DFT (r2SCAN) predicts that the cadmium manganese oxide Cd<sub>2</sub>MnO<sub>4</sub> (I4<sub>1</sub>/acd) has a max. atomic spin moment m<sub>s</sub> of 2.880 μB. DFT (r2SCAN) gives the scandium tantalum oxide ScTaO<sub>4</sub> (I4<sub>1</sub>/a) (+3.38% [110]/[001] shear strain) a harmonic average of the effective mass of holes over crystal directions of 1.796 m0, a strain energy per atom of 0.512 meV per atom and a shear stress of 0.409 GPa. HSE06@PBE gives GeHfO<sub>4</sub> (Cmmm) (-0.8% uniaxial strain parallel to [001]) a calculated smallest direct gap of 3.209 eV. DFT-PBE gives AlGa<sub>2</sub>PAs<sub>2</sub> (Imm2) ((001) in-plane biaxial strain of +1%) (remark: without LO-TO splitting) a top zone-centre optical mode of 397 cm⁻¹. PET-MAD-S 1.6 (machine-learned potential) gives the sodium silver fluoride NaAgF<sub>2</sub> (P3m1) a lowest zone-centre optic mode frequency (negative when imaginary) of 19.77 cm⁻¹. DFT-PBEsol predicts that Zn<sub>3</sub>PAs (Cmme) (pressurized to 16 GPa) has a volume per atom of 16 Å³ per atom. MACE-MPA-0+D3(BJ) (machine-learned potential) predicts that the yttrium aluminum oxide Y<sub>3</sub>AlO<sub>6</sub> (Cm) has a lowest zone-centre optic mode frequency (negative when imaginary) of 66.75 cm⁻¹. DFT-PBE predicts that NiAs-type ScTe (P63/mmc) (+1% biaxial strain in the (0001) plane) has a DOS within ~0.2 eV of E<sub>F</sub> of 0.792 states/eV per atom, a strain energy per atom of 0.818 meV per atom and an average in-plane stress (tensile positive) of 0.560 GPa. DFT-PBEsol predicts that ordered Ge<sub>1.5</sub>Si<sub>1.5</sub>N<sub>4</sub> (P-6) ((0001) plane strained biaxially by +2%, remaining dimensions unchanged) has a calculated band-gap energy of 2.5 eV. DFT (r2SCAN) gives AlCu (P-1) a unit-cell parameter a of 4.061 angstrom, a lattice parameter b of 6.317 angstrom, a unit-cell edge length c of 6.333 angstrom, a theoretical density of 5.497 g cm⁻³, a ⟨d<sub>NN</sub>⟩ of 2.448 angstrom and a smallest separation between any copper atom and another atom of 2.384 angstrom. In the lab, AlCu (body-centered orthorhombic) shows a density of 5.13 g/cm³. vdW-DF-cx predicts that the bismuth ruthenium iron oxide Bi<sub>2</sub>RuFeO<sub>6</sub> (R3) ((0001) in-plane biaxial strain of +1%) has a calculated band-gap energy of 0.0 eV. rev-vdW-DF2 predicts that HfWS<sub>2</sub>Te<sub>2</sub> (P-6m2) ((0001) in-plane biaxial strain of -1%) has a DOS within ~0.2 eV of E<sub>F</sub> of 0.513 states/eV per atom and a strain energy per atom of 3.044 meV per atom. DFT (LDA) gives the scandium indium aluminum nitride Sc<sub>2</sub>In<sub>2</sub>Al<sub>3</sub>N<sub>7</sub> (R3m) a calculated band-gap energy of 0.8 eV. DFT (r2SCAN) gives monoclinic HfO<sub>2</sub> (P2<sub>1</sub>/c) (remark: doubtful: it includes the strain energy of another functional's geometry) a ΔE<sub>f</sub> of -3.8 eV atom⁻¹. When it is measured, the formation enthalpy is -1113 kJ/mol, or -3.845 eV/atom (monoclinic, 298 K). PBE+U predicts that NiMo2RbO7 (P2/c) has a max. atomic spin moment m<sub>s</sub> of 1.780 μB. AM05 predicts that Nb<sub>2</sub>TaCP<sub>2</sub> (Cm) has a volume per atom of 14 Å³ per atom.